Computed values

At the HSE06 ΔSCF on r2SCAN geometries level, a metal with a share of the trapped electrons at interstitial H (charge -1; with two electrons trapped on metals) in amorphous InGaZnO4 (cooled at 270 K/ps) (remark: not checked against measurements; a learned potential made the glass; without the cell's charged background, about 0.2 eV higher per unit of positive charge; some sites may ionize in a larger cell; some sites aren't minima in HSE06; some sites include a lasting rearrangement of the glass; most sites are probably less stable than at charge +1) shows a ΔE_B(In 3d) relative to the In average in the defect-free film (mean of 35 sites where the atom is In) of -0.51 eV, a minimum In 3d core-level binding-energy shift over 35 In sites (relative to the In mean in the defect-free film) of -1.08 eV, a ΔBE(In 3d) relative to the In mean in the defect-free film (max of 35 In sites) of 0.06 eV, a mean shift in In 3d core-electron binding energy (ΔCEBE) across the 15 sites whose first coordination shell is 3 O, measured from the In average in the defect-free film of -0.39 eV, a mean shift in In 3d core-electron binding energy (ΔCEBE) across the 15 sites whose first coordination shell is 4 O, measured from the In average in the defect-free film of -0.57 eV and a mean shift in In 3d core-electron binding energy (ΔCEBE) across the 4 sites whose first coordination shell is 5 O, measured from the In average in the defect-free film of -0.62 eV.
According to HSE06 ΔSCF on r2SCAN geometries, an In atom (with a share of the trapped electrons; neighbours O at 2.17, 2.18 and 2.19 Å; nearest metal In at 2.90 Å; 3.46 Å from the defect) at interstitial H (charge -1; as a hydroxyl; nearest metals Ga at 2.4 Å, In at 2.6 Å, In at 2.6 Å, Ga at 2.8 Å and In at 2.9 Å) in indium gallium oxide (amorphous, 2 In per 1 Ga) (remark: not checked against measurements; a learned potential made the glass; metals trap two of the electrons, and in HSE06 such forms are almost never as stable as charge +1; without the cell's charged background, about 0.2 eV higher per unit of positive charge) has an In 3d binding energy relative to the average for indium in the defect-free film of -0.18 eV.
At the LAK ΔSCF on r2SCAN geometries level, an In atom (neighbours O at 2.13, 2.15, 2.16 and 2.17 Å; H at 1.89 Å; nearest metal In at 3.25 Å; 1.89 Å from the defect) at an O vacancy holding two H (charge 0; as two H on metals; the missing O was bonded to 4 In; nearest metals In at 2.1 Å, In at 2.4 Å, In at 2.7 Å, In at 2.8 Å and In at 3.5 Å) in In₂O₃ (amorphous) (remark: not checked against measurements; a learned potential made the glass; includes a lasting rearrangement of the glass) shows an In 3d binding energy relative to the average for indium in the defect-free film of 0.57 eV.
According to r2SCAN ΔSCF, an In atom (with a share of the trapped electrons; neighbours O at 2.09, 2.15, 2.32 and 2.36 Å; nearest metal Ga at 2.67 Å; 1.62 Å from the defect) at an O vacancy (charge 0; the missing O was bonded to 1 In, 2 Ga and 1 Zn; nearest metals Ga at 1.6 Å, In at 1.6 Å, Zn at 1.9 Å, Ga at 3.2 Å and Ga at 3.2 Å) in amorphous mixed oxide of indium, gallium and zinc in the atomic proportions 1:2:1 (remark: not checked against measurements; a learned potential made the glass; includes a lasting rearrangement of the glass) has an In 3d binding energy relative to the average for indium in the defect-free film of -0.26 eV.
At the PBEsol ΔSCF on HSE06 geometries level, an In atom (bonded to 6 O at 2.06 to 2.33 Å; 3.5 Å from the defect's centre; 4.3 Å into the amorphous InGaZnO4 from the interface) at a Ga vacancy with added 2 H (charge +1; 2.0 Å into the amorphous InGaZnO4 from the interface) in a stack of amorphous Al2O3 on amorphous InGaZnO4 (remark: atoms' shifts narrowly missed their lab check; one small model of the interface; includes a wider rearrangement of the stack; a lower structure may be missing) shows an In 3d BE shift vs. the same atom without the defect of -0.23 eV, an initial-state contribution to the In 3d core-level shift relative to the same atom without the defect of -0.31 eV and a final-state relaxation contribution to the In 3d BE shift vs. the same atom with no defect of 0.08 eV.
At the r2SCAN ΔSCF level, the nearest metal to an H on metal at an O vacancy holding one H (charge -1; with two electrons trapped on metals) in amorphous In-Ga-Zn oxide (In:Ga:Zn = 2:1:2) (remark: not checked against measurements; a learned potential made the glass; without the cell's charged background, about 0.2 eV higher per unit of positive charge; most sites may ionize in a larger cell; some sites aren't minima in HSE06; some sites include a lasting rearrangement of the glass; most sites are probably less stable than at charge +1) shows a ΔE_B(In 3d) relative to the In average in the defect-free film (mean of 5 sites where the atom is In) of -0.09 eV, a minimum In 3d core-level binding-energy shift over 5 In sites (relative to the In mean in the defect-free film) of -0.26 eV and a ΔBE(In 3d) relative to the In mean in the defect-free film (max of 5 In sites) of 0.19 eV.
According to HSE06 ΔSCF on r2SCAN geometries, an In atom (with a share of the trapped electrons; neighbours O at 2.12, 2.20, 2.35, 2.39 and 2.44 Å; nearest metal In at 2.74 Å; 2.7 Å from the defect) at interstitial H (charge -1; as a hydroxyl; nearest metals Ga at 2.4 Å, In at 2.7 Å, In at 2.8 Å, Zn at 3.0 Å and In at 3.0 Å) in amorphous mixed oxide of indium, gallium and zinc in the atomic proportions 1:1:2 (remark: not checked against measurements; a learned potential made the glass; it may ionize in a larger cell; metals trap two of the electrons, and in HSE06 such forms are almost never as stable as charge +1; includes a lasting rearrangement of the glass; without the cell's charged background, about 0.2 eV higher per unit of positive charge) has an In 3d binding energy relative to the average for indium in the defect-free film of -0.25 eV.
At the LAK ΔSCF on r2SCAN geometries level, an In atom (neighbours O at 2.06, 2.10, 2.11, 2.14 and 2.17 Å; nearest metal Zn at 3.03 Å; 2.34 Å from the defect) at an O vacancy (charge +2; the missing O was bonded to 4 In; nearest metals In at 2.3 Å, In at 2.3 Å, In at 2.3 Å, In at 2.5 Å and In at 3.3 Å) in indium zinc oxide (amorphous, 1 In per 1 Zn) (remark: not checked against measurements; a learned potential made the glass; the structure isn't a minimum in HSE06; includes a lasting rearrangement of the glass; without the cell's charged background, about 0.2 eV higher per unit of positive charge) shows an In 3d binding energy relative to the average for indium in the defect-free film of -0.26 eV.
According to r2SCAN ΔSCF, an In atom (with a share of the trapped electrons; neighbours O at 2.08, 2.13, 2.23 and 2.52 Å; nearest metal Ga at 2.69 Å; 1.69 Å from the defect) at an O vacancy (charge 0; the missing O was bonded to 1 In, 1 Ga and 1 Zn; nearest metals Ga at 1.5 Å, In at 1.7 Å, Zn at 2.3 Å, In at 3.2 Å and Zn at 3.4 Å) in amorphous In-Ga-Zn oxide (In:Ga:Zn = 4:2:3) (remark: not checked against measurements; a learned potential made the glass) has an In 3d binding energy relative to the average for indium in the defect-free film of -0.02 eV.
At the HSE06 ΔSCF on r2SCAN geometries level, an In atom (neighbours O at 2.06, 2.06, 2.14, 2.15 and 2.18 Å; nearest metal Zn at 3.18 Å; 2.43 Å from the defect) at interstitial H (charge +1; as a hydroxyl; nearest metals Zn at 2.3 Å, In at 2.4 Å, In at 2.5 Å, Zn at 2.6 Å and In at 3.0 Å) in amorphous mixed oxide of indium, gallium and zinc in the atomic proportions 5:1:6 (remark: not checked against measurements; a learned potential made the glass; without the cell's charged background, about 0.2 eV higher per unit of positive charge) shows an In 3d binding energy relative to the average for indium in the defect-free film of 0.15 eV.
At the HSE06 ΔSCF on r2SCAN geometries level, an In atom (neighbours O at 2.05, 2.15, 2.26, 2.40 and 2.64 Å; H at 1.72 Å; nearest metal Ga at 3.20 Å; 1.72 Å from the defect) at interstitial H (charge -1; as H on metal; nearest metals In at 1.7 Å, Ga at 2.5 Å, Ga at 2.6 Å, Ga at 3.3 Å and Ga at 3.3 Å) in amorphous mixed oxide of indium, gallium and zinc in the atomic proportions 2:2:1 (remark: not checked against measurements; a learned potential made the glass; the structure isn't a minimum in HSE06; usually not the lowest form at this charge; without the cell's charged background, about 0.2 eV higher per unit of positive charge) shows an In 3d binding energy relative to the average for indium in the defect-free film of -0.08 eV.
According to LAK ΔSCF on r2SCAN geometries, an In atom (with a share of the trapped electrons; neighbours O at 2.10, 2.14, 2.21 and 2.57 Å; nearest metal Ga at 2.67 Å; 1.56 Å from the defect) at an O vacancy holding one H (charge -1; as H on metal; the missing O was bonded to 1 In and 2 Ga; nearest metals Ga at 1.5 Å, In at 1.6 Å, Ga at 2.3 Å, Ga at 3.3 Å and Zn at 3.6 Å) in amorphous In-Ga-Zn oxide (In:Ga:Zn = 1:4:1) (remark: not checked against measurements; a learned potential made the glass; metals trap two of the electrons, and in HSE06 such forms are almost never as stable as charge +1; without the cell's charged background, about 0.2 eV higher per unit of positive charge) has an In 3d binding energy relative to the average for indium in the defect-free film of -0.32 eV.
According to r2SCAN ΔSCF, an In atom (neighbours O at 2.03, 2.12, 2.13, 2.23 and 2.29 Å; nearest metal Ga at 3.09 Å; 2.73 Å from the defect) at interstitial H (charge +1; as a hydroxyl; nearest metals Ga at 2.4 Å, In at 2.7 Å, In at 2.8 Å, Ga at 3.1 Å and Ga at 3.3 Å) in indium gallium oxide (amorphous, 1 In per 1 Ga) (remark: not checked against measurements; a learned potential made the glass; without the cell's charged background, about 0.2 eV higher per unit of positive charge) has an In 3d binding energy relative to the average for indium in the defect-free film of 0.26 eV.
At the LAK ΔSCF on r2SCAN geometries level, an In atom (neighbours O at 2.06, 2.08, 2.11 and 2.32 Å; H at 1.85 Å; nearest metal Ga at 3.14 Å; 1.84 Å from the defect) at an O vacancy holding one H (charge -1; as H on metal; the missing O was bonded to 4 In; nearest metals In at 1.9 Å, In at 2.4 Å, In at 2.7 Å, In at 2.9 Å and In at 3.5 Å) in amorphous mixed oxide of indium, gallium and zinc in the atomic proportions 2:1:1 (remark: not checked against measurements; a learned potential made the glass; it may ionize in a larger cell; metals trap two of the electrons, and in HSE06 such forms are almost never as stable as charge +1; without the cell's charged background, about 0.2 eV higher per unit of positive charge) shows an In 3d binding energy relative to the average for indium in the defect-free film of 0.15 eV.
At the r2SCAN ΔSCF level, an In atom (with a share of the trapped electrons; neighbours O at 2.08, 2.16 and 2.18 Å; nearest metal Ga at 2.69 Å; 3.93 Å from the defect) at interstitial H (charge -1; as a hydroxyl; nearest metals In at 2.4 Å, In at 2.5 Å, In at 2.9 Å, Ga at 2.9 Å and Ga at 3.3 Å) in amorphous In-Ga-Zn oxide (In:Ga:Zn = 3:1:1) (remark: not checked against measurements; a learned potential made the glass; metals trap two of the electrons, and in HSE06 such forms are almost never as stable as charge +1; without the cell's charged background, about 0.2 eV higher per unit of positive charge) shows an In 3d binding energy relative to the average for indium in the defect-free film of -0.50 eV.